Computed values

compound & symmetry & case & theory & result \\
\hline
trigonal ordered Sc$_{0.5}$Al$_{0.5}$N & P3m1, No. 156 & - & SevenNet-0 (machine-learned potential) & elastic constant C44 55.59 GPa \\
orthorhombic Al$_5$Cu$_3$ & Pmm2, No. 25 & -2.25% uniaxial strain parallel to [001] & PET-OMat-S (machine-learned potential) & energy relative to the unstrained cell 2.342 meV/atom; uniaxial stress, positive in tension -2.568 GPa \\